First-principles data

* Pt₃Si (Pnma, no. 62), Al on the Si site, site fraction 1/8: r2SCAN DOS within ~0.4 eV of EF 0.301 states/eV per atom
* PtPdSi (Pnma): PBEsol DOS within ~0.4 eV of EF 0.187 states/eV per atom
* Ca₂Pt₂Sn (C2/m, no. 12), As on the Sn site, site fraction 1/6: r2SCAN+D3(BJ) DOS within ~0.4 eV of EF 0.406 states/eV per atom
* D022 VAl₃, Sb on the Al site (site 2 of 2), site fraction 1/27: PBEsol (remark: doubtful: the average over energy may be far from the value at the Fermi level itself, and can even change the other way) DOS within ~0.4 eV of EF 0.468 states/eV per atom
* Ti₂IrRhNi₂Al₂ (P4̄m2, no. 115), neutral Al vacancy, 32-atom supercell: HSE06 DOS within ~0.4 eV of EF 0.531 states/eV per atom
* Pt₄Cu₅Ge (P1̄, no. 2): vdW-DF3-opt1 DOS within ~0.4 eV of EF 0.342 states/eV per atom
* Ta₃Ni (Pm3̄n, no. 223): rVV10 DOS within ~0.4 eV of EF 1.025 states/eV per atom
* gamma-TiAl, Hg on the Al site, site fraction 1/16: r2SCAN+rVV10 DOS within ~0.4 eV of EF 0.809 states/eV per atom
* Pt8In2P (P4/mmm), neutral In interstitial, 33-atom cell: r2SCAN+SOC DOS within ~0.4 eV of EF 0.314 states/eV per atom
* MgRh₂Si (Cmcm, no. 63), neutral Mg vacancy, 24-atom supercell: r2SCAN DOS within ~0.4 eV of EF 0.530 states/eV per atom
* CaBi (P4/mmm, no. 123), neutral C interstitial defect, 32-atom supercell: LDA (remark: doubtful) DOS within ~0.4 eV of EF 0.401 states/eV per atom
* Mg2VRh5B2 (P4/mbm), Ta substituting for V, 1 in 4: PBEsol DOS within ~0.4 eV of EF 0.387 states/eV per atom, degree of spin polarisation around EF 16.54 %, cell spin magnetic moment 1.513 μB, largest local spin magnetic moment μ_spin 0.540 μB
* Sr₂CoPdN (P4/mmm, no. 123): mBEEF DOS within ~0.4 eV of EF 0.429 states/eV per atom
* NbMoS₂Se₂ (P6̄m2, no. 187): rev-vdW-DF2 DOS within ~0.4 eV of EF 0.504 states/eV per atom
* La₄RuCu₃ (Pmm2, no. 25): r2SCAN DOS within ~0.4 eV of EF 0.799 states/eV per atom, G_VRH 14.28 GPa, E_VRH 39.39 GPa, ν_VRH 0.379, speed of sound (longitudinal, polycrystalline) 3.208 km/s, speed of sound (shear waves, polycrystal) 1.416 km/s
* Zr5Ti3N8 (P2/m), neutral Ti-on-Zr antisite (site 3 of 3), 32-atom cell: r2SCAN DOS within ~0.4 eV of EF 0.388 states/eV per atom
* Ni₂Ge (P6₃/mmc, no. 194), Sn on the Ge site, site fraction 1/12: r2SCAN+SOC DOS within ~0.4 eV of EF 0.559 states/eV per atom
* Ta₂Se (P4/nmm, no. 129): HSE06+D3(BJ) DOS within ~0.4 eV of EF 0.386 states/eV per atom
* TaAl₂ (Pnma, no. 62): optB86b-vdW DOS within ~0.4 eV of EF 0.401 states/eV per atom
* YPd₅Sn (P4/mmm, no. 123), Sc on the Y site, doped with 25% scandium: r2SCAN DOS within ~0.4 eV of EF 0.207 states/eV per atom
* MoV₃Se₈ (Pm, no. 6), neutral vanadium vacancy (site 1 of 3), 24-atom supercell: HSE06 DOS within ~0.4 eV of EF 0.125 states/eV per atom, degree of spin polarisation around EF 12.14 %, cell spin magnetic moment 2.686 μB, largest local spin magnetic moment μ_spin 1.346 μB
* WSnS₃Se (Pmm2, no. 25), Ga on the Sn site (next to 6 S), doped with 25% gallium: HSE06 DOS within ~0.4 eV of EF 0.298 states/eV per atom
* Cs₂BiF₆ (P3̄m1, no. 164), neutral Cs vacancy, 27-atom supercell: MS0 (remark: doubtful: the average over energy may be far from the value at the Fermi level itself, and can even change the other way) DOS within ~0.4 eV of EF 0.316 states/eV per atom
* Zr₃Ta₂AlC₂ (P3m1, no. 156), neutral Zr vacancy (site 2 of 3), 32-atom supercell: PBEsol DOS within ~0.4 eV of EF 0.711 states/eV per atom